Simulation summary

formula  symmetry  case  functional  remark  result  measured
sulfur  P3221  substitutional Pb, sublattice concentration 1/54  GGA-PBEsol  -  substitution energy -0.12 eV  -
Cr3Ir  Pm-3n  Sn substitutional on Ir, sublattice concentration 1/8  r²SCAN  -  density of states within about 0.4 eV of the Fermi level 1.196 states/eV per atom  -
V5P3N  P63/mcm  neutral V vacancy (8-fold site), 36-atom cell, from the pure elements  BEEF-vdW  doubtful: it includes the strain energy of another functional's geometry  formation energy 0.55 eV  -
TaWSe3Te  P-6m2  neutral Ta vacancy, 36-atom cell  r2SCAN+rVV10  -  mean outward shift of the defect site's first shell of neighbours 0.001 Å; largest shift of a host atom 0.175 Å  -
SrZn2Al2  -  (100)-oriented slab, approximately 8 Å thick, indexed in the ordered unit cell, with In on the outermost Al sites  OFR2  doubtful  density of states within about 0.2 eV of the Fermi level 0.555 states/eV per atom  -
η-carbide-type Ti4Cu2O  -  Mo substitutional on Ti (16-fold site), sublattice concentration 1/16  HSE06  -  net spin moment of the cell 6.492 μB; largest spin moment on one atom 0.535 μB  -
Th7Te12  P-6  neutral native Te interstitial, in the tellurium-rich limit, using a cell of 38 atoms  HSE06  doubtful: it includes the strain energy of another functional's geometry  formation energy 1.71 eV  -
SrCu3Ge2  P63/mmc  -  r2SCAN+SOC  -  density of states within about 0.4 eV of the Fermi level 0.381 states/eV per atom  -
BeZn4S5  R3m  Ga substitutional on Zn (site 1 of 4), sublattice concentration 1/12  GGA-PBEsol  doubtful: the moment doesn't fit the electron count, so bands are partly filled on this k-mesh  theoretical widest gap near the Fermi level 1.859 eV; theoretical gap between filled and empty levels 0.000 eV  -
MoRu7Co2  Cm  neutral Co vacancy (site 1 of 2), 30 atoms per supercell  r2SCAN+rVV10  -  density of states within about 0.4 eV of the Fermi level 1.016 states/eV per atom  -
Sr2Pt8Sb5P7  P1  -  GGA-PBEsol  -  volume 19.9 Å³/atom  -
V2WB6  P6/mmm  -  r²SCAN  -  density of states within about 0.4 eV of the Fermi level 0.414 states/eV per atom  -
BaSr8Ca4  -  (100)-oriented slab, approximately 7 Å thick, indexed in the ordered unit cell, with Na on the outermost Ca sites  HSE06  -  work function 2.55 eV  -
SnCdSe2  R3m  -  HSE06+D3  -  density 5.247 g/cm³; mean distance to the nearest neighbour 2.654 Å; mean distance from Cd to its 4 nearest neighbours 2.654 Å  -
Mg2ZnCoF8  P-1  -  r2SCAN+rVV10  doubtful: it includes the strain energy of another functional's geometry  formation energy -3.18 eV/atom  -
Li2O  Fm-3m  Mn substituting for Li, 1 in 32  r2SCAN+rVV10  -  largest spin moment on one atom 3.674 μB  -
1T'-WTe2  P21/m  sheet, 2 layers  r2SCAN+D3(BJ)  -  cleavage energy 0.44 J/m2  -
L1₂-ordered Pt3Ag  -  Lu substitutional on Ag, sublattice concentration 1/8  GGA-PBEsol  doubtful  substitution energy -3.94 eV  -
CuGaAl  P4/nmm  neutral Ga vacancy, 24-atom host supercell, chemical potentials taken from the elemental phases  r²SCAN  -  formation energy 1.63 eV  -
CaPd12Sn3  P4/mmm  Au substitutional on Pd (site 2 of 5), with 4.17% gold  rMS-RPBEl  -  density of states within about 0.4 eV of the Fermi level 0.485 states/eV per atom  -
ScNiAlN(1 0 0) slab  P4/nmm  6.6 Å thick film  GGA-PBEsol  -  theoretical band gap 0.00 eV  -
CrRh6Sn  P4/mmm  neutral Sn vacancy, 32-atom host supercell, chemical potentials taken from the elemental phases  MACE-MPA-0 (machine-learned potential)  -  formation energy 3.18 eV  -
La3Pt4Zn4  C2/m  Cd substitutional on Zn, sublattice concentration 1/12  SevenNet-l3i5 (machine-learned potential)  -  substitution energy 0.32 eV  -
zinc selenide(11-20) slab  R3m  9.9 Å thick film  r²SCAN  -  surface energy 0.39 J/m2  ZnSe (F-43m): surface energy 0.6 J/m² ((110) face, fracture energy, fracture experiments)